CaGe3 (I4/mmm) was studied in r2SCAN meta-GGA, where its hyperbolic bandwidth equals 0.00 eV and its mean imaginary part of the interband dielectric function from 800 to 2500 nm equals 57.